hybrid DFT (HSE06) predicts that InAlPdBa (R3m) (in the unit cell of BaPdZnIn) has a frequency of the lowest Γ-point optical mode (negative values denote imaginary frequencies) of 68.51 cm-1.
hybrid DFT (HSE06) predicts that Sn₂Ge₃C (P3m1) (-1.2% biaxial strain parallel to (101̄0)) has a theoretical bandgap of 0.00 eV.
DFT (r2SCAN) gives HfBaTe₃ (R3̄c) an enthalpy of formation of -1.34 eV atom⁻¹.
HISS gives HfMgAsP (P2/m) a theoretical bandgap of 0.00 eV.